Simulation summary

We ran r2SCAN on an O atom (neighbours Ga at 1.82 Å (which has 3 O), Ga at 1.83 Å (4 O), Zn at 2.02 Å (5 O); 2.79 Å from the defect) at an O vacancy (charge +1; the missing O was bonded to 1 Ga and 2 Zn; nearest metals Ga at 1.6 Å, Zn at 2.0 Å, Zn at 2.4 Å, Ga at 2.7 Å and Ga at 2.7 Å) in amorphous InGaZnO4 (cooled at 270 K/ps) (remark: a learned potential made the glass; this form is never the stable one in HSE06) and found that its net s spin on the atom (in its PAW sphere) is 0.007 electrons and its net p spin on the atom (in its PAW sphere) is 0.040 electrons.